DFT results

crystal  symmetry  theory  remark  mixing enthalpy with respect to Cm InGa2N3 and Cm InSc2N3 [meV per atom]
InScGaN3  Cm  PBEsol  doubtful: the cell and its end members may not have kept one structure  60.74